[G₀W₀@HSE06 with spin-orbit coupling] Pb3CaS4 (space group Pm-3m, no. 221), start: HSE06: energy margin of the class assignment at the G0W0 level = 0.62 eV, E_inv (G0W0, negative for inverted bands) = 0.62 eV
[G₀W₀@HSE06 with spin-orbit coupling] Cd2BaAs2 (space group I4/mmm, no. 139), start: HSE06: energy margin of the class assignment at the G0W0 level = 0.70 eV, E_inv (G0W0, negative for inverted bands) = 0.70 eV
[G₀W₀@HSE06 with spin-orbit coupling] Ga3P2Se (space group P-3m1, no. 164), start: HSE06: energy margin of the class assignment at the G0W0 level = 0.96 eV, E_inv (G0W0, negative for inverted bands) = 0.96 eV
[G₀W₀@HSE06 with spin-orbit coupling] Co3Ge4Si3 (space group Im-3m), start: HSE06: energy margin of the class assignment at the G0W0 level = 0.41 eV, E_inv (G0W0, negative for inverted bands) = 0.41 eV
[G₀W₀@HSE06 with spin-orbit coupling] Cd4Hg4PoTe7 (space group F-43m, no. 216), start: HSE06: energy margin of the class assignment at the G0W0 level = 0.24 eV, E_inv (G0W0, negative for inverted bands) = 0.24 eV
[G₀W₀@HSE06 with spin-orbit coupling] B6C (space group Cmcm), start: HSE06: energy margin of the class assignment at the G0W0 level = 1.08 eV, E_inv (G0W0, negative for inverted bands) = 1.08 eV
[G₀W₀@HSE06 with spin-orbit coupling] zinc-blende SnGe, start: HSE06: energy margin of the class assignment at the G0W0 level = 0.11 eV, E_inv (G0W0, negative for inverted bands) = -0.11 eV
[G₀W₀@HSE06 with spin-orbit coupling] polonium dioxide (space group P42/mmc, no. 131), start: HSE06: energy margin of the class assignment at the G0W0 level = 0.07 eV, E_inv (G0W0, negative for inverted bands) = 0.07 eV
[G₀W₀@HSE06 with spin-orbit coupling] LiAl2NbN4 (space group P2/m), start: HSE06: energy margin of the class assignment at the G0W0 level = 0.51 eV, E_inv (G0W0, negative for inverted bands) = 0.51 eV
[G₀W₀@HSE06 with spin-orbit coupling] yttrium(III) telluride (space group P42/mmc, no. 131), start: HSE06: energy margin of the class assignment at the G0W0 level = 0.22 eV, E_inv (G0W0, negative for inverted bands) = 0.22 eV